Calculated properties

Task: estimate the r2SCAN+U and HSE06 result for MgW2O6 in Pmn21 (remark: signs depend on the cell's orientation).
Answer: piezoelectric modulus d15 -8.2 pC/N, piezoelectric modulus d24 -15.8 pC/N, piezoelectric modulus d31 1.7 pC/N, piezoelectric modulus d32 -21.6 pC/N and piezoelectric modulus d33 11.3 pC/N

Task: estimate the r2SCAN meta-GGA result for Ba3O12SrW2Zn2 in R3m, #160 (remark: signs depend on the cell's orientation).
Answer: piezoelectric modulus d15 1.7 pC/N, piezoelectric modulus d22 1.7 pC/N, piezoelectric modulus d31 1.0 pC/N and piezoelectric modulus d33 -1.6 pC/N

Task: estimate the r2SCAN meta-GGA result for rippite (KNbO7Si2) (remark: signs depend on the cell's orientation).
Answer: piezoelectric modulus d15 -1.0 pC/N, piezoelectric modulus d31 1.7 pC/N and piezoelectric modulus d33 -13.0 pC/N

Q: What does r2SCAN meta-GGA give for CuGeLa3S7 in P6_3, #173 (remark: signs depend on the cell's orientation)?
A: The piezoelectric modulus d14 is -1.1 pC/N, the piezoelectric modulus d15 is -5.6 pC/N, the piezoelectric modulus d31 is -7.1 pC/N and the piezoelectric modulus d33 is 14.1 pC/N.

Task: estimate the r2SCAN and HSE06 result for Gd3O24Y13 in P1, #1 (remark: signs depend on the cell's orientation).
Answer: piezoelectric modulus d11 0.1 pC/N, piezoelectric modulus d12 0.0 pC/N, piezoelectric modulus d13 0.0 pC/N, piezoelectric modulus d14 0.0 pC/N, piezoelectric modulus d15 -0.1 pC/N and piezoelectric modulus d16 0.1 pC/N

Q: What does r2SCAN meta-GGA give for As4CdMgSi2 in I-4, #82 (remark: signs depend on the cell's orientation)?
A: The piezoelectric modulus d14 is 2.3 pC/N, the piezoelectric modulus d15 is 0.7 pC/N, the piezoelectric modulus d31 is 1.0 pC/N and the piezoelectric modulus d36 is 1.0 pC/N.

Task: estimate the r2SCAN+rVV10 and r2SCAN result for Ag3SSe3Ta in R3m, #160 (remark: signs depend on the cell's orientation).
Answer: piezoelectric modulus d15 4.8 pC/N, piezoelectric modulus d22 3.5 pC/N, piezoelectric modulus d31 2.6 pC/N and piezoelectric modulus d33 -5.0 pC/N

Task: estimate the r2SCAN meta-GGA result for AgBS2 in P2_1, #4 (remark: signs depend on the cell's orientation).
Answer: piezoelectric modulus d34 7.9 pC/N and piezoelectric modulus d36 -2.0 pC/N

Task: estimate the r2SCAN meta-GGA result for La2Si2O7 in P1 (remark: signs depend on the cell's orientation).
Answer: piezoelectric modulus d11 0.3 pC/N, piezoelectric modulus d12 -0.8 pC/N, piezoelectric modulus d13 1.2 pC/N, piezoelectric modulus d14 -1.4 pC/N, piezoelectric modulus d15 2.3 pC/N and piezoelectric modulus d16 0.0 pC/N

Q: What does r2SCAN+rVV10 and r2SCAN give for brushite (CaHPO4·2H2O) (remark: signs depend on the cell's orientation)?
A: The piezoelectric modulus d11 is 2.1 pC/N, the piezoelectric modulus d12 is -0.4 pC/N, the piezoelectric modulus d13 is 0.6 pC/N, the piezoelectric modulus d15 is 1.8 pC/N, the piezoelectric modulus d24 is -1.4 pC/N and the piezoelectric modulus d26 is 2.0 pC/N.

Task: estimate the r2SCAN+U and HSE06 result for Ti2O2F3 in Cc (remark: signs depend on the cell's orientation).
Answer: piezoelectric modulus d31 -2.8 pC/N, piezoelectric modulus d32 0.3 pC/N, piezoelectric modulus d33 0.8 pC/N and piezoelectric modulus d35 11.0 pC/N

Q: What does r2SCAN+rVV10 and r2SCAN give for SbBO3 in Cc (remark: signs depend on the cell's orientation)?
A: The piezoelectric modulus d11 is 3.3 pC/N, the piezoelectric modulus d12 is 1.5 pC/N, the piezoelectric modulus d13 is 0.3 pC/N, the piezoelectric modulus d15 is -13.5 pC/N, the piezoelectric modulus d24 is -24.6 pC/N and the piezoelectric modulus d26 is 14.6 pC/N.

Task: estimate the r2SCAN+rVV10 and r2SCAN result for AgBi5Se8 in F-43m, #216 (remark: signs depend on the cell's orientation).
Answer: piezoelectric modulus d14 -1.7 pC/N

Task: estimate the r2SCAN+rVV10 and r2SCAN result for HgMgSe2 in P3m1, #156 (remark: signs depend on the cell's orientation).
Answer: piezoelectric modulus d15 16.2 pC/N, piezoelectric modulus d22 -0.8 pC/N, piezoelectric modulus d31 4.9 pC/N and piezoelectric modulus d33 -9.4 pC/N

Task: estimate the r2SCAN meta-GGA result for Bi14Mo5O36 in C2, #5 (remark: signs depend on the cell's orientation).
Answer: piezoelectric modulus d14 7.4 pC/N, piezoelectric modulus d16 7.8 pC/N, piezoelectric modulus d21 4.2 pC/N, piezoelectric modulus d22 7.5 pC/N, piezoelectric modulus d23 -2.4 pC/N and piezoelectric modulus d25 -2.4 pC/N

Q: What does r2SCAN+rVV10 and r2SCAN give for HgMg2Se4Zn in I-42m, #121 (remark: signs depend on the cell's orientation)?
A: The piezoelectric modulus d14 is -8.2 pC/N and the piezoelectric modulus d36 is -9.1 pC/N.